Calculated properties

compound, space group, system, functional, remark, result
LiGeTe2, P-1, -, r²SCAN+rVV10, -, volume 28.5 Å³ per atom
Y3HfGa12, P4/mmm, interstitial N atom, r²SCAN, -, binding energy of one added N atom -0.11 eV; volume that one added N atom takes up 13.9 Å³; change of the cell's net moment with one N atom added 0.00 μB
(10-110)-oriented Zr5C3N2 surface, R-3m, -, RPBE, -, adsorption energy of O by RPBE -0.094 eV
(1 0 -4)-oriented Ca6Zn2O surface, P21/c, -, r²SCAN, "on (10−4), N next to Ca, H to Ca and O", barrier to splitting adsorbed NH3 in r2SCAN 0.86 eV; transition-state energy for splitting NH3 in r2SCAN -0.051 eV
bixbyite indium oxide, Ia-3, interstitial C atom, "r²SCAN, against HSE06's band edges", -, "defect's deepest level, from the nearer band edge 0.48 eV"
Zr2Zn3Ga, R-3m, (02-21) surface, r²SCAN, -, surface energy 1.72 J/m²
Nb3Al3C, Fd-3m, -, r²SCAN, -, energy of the cheapest swap of two unlike atoms 2.15 eV
orthorhombic lanthanum scandate, -, -, "r²SCAN+rVV10, averaged at 300 K", -, mean hole mass 2.38 mₑ
Lu8NiGe3O20, P1, -, r²SCAN, -, bulk modulus 83 GPa
calcite-type InBO3, R-3c, (10-14) surface, "band alignment (HSE06, as a correction to r²SCAN+rVV10)", -, limiting barrier from CdTe by HSE06 0.50 eV; barrier for holes from CdTe by HSE06 at the most stable face 2.71 eV; barrier for electrons from CdTe by HSE06 at the most stable face 0.50 eV
CaSn, Cmcm, (010) surface, r²SCAN, -, adsorption energy of whole NH3 in r2SCAN -0.78 eV
(1 0 0)-oriented Fe13Ge3 surface, Pm-3m, -, RPBE, -, adsorption energy of H by RPBE -0.311 eV; adsorption energy of CO by RPBE -1.38 eV; adsorption energy of H less that of CO by RPBE 1.07 eV
Pd3AuBi8, R-3, -, r²SCAN, -, energy of formation -0.14 eV per atom
Hg7Cd24SnSe32, P-43m, -, r²SCAN+rVV10, -, density 6.08 g/cm³; energy above competing phases 23 meV/atom; cohesive energy 2.56 eV/atom
(20-25)-oriented LiNbO3-type PbZnO3 surface, -, -, r²SCAN+rVV10, may be polar, surface energy 1.57 J/m²
K4Ta3O10, I4/mmm, -, r²SCAN, -, energy of formation -2.70 eV per atom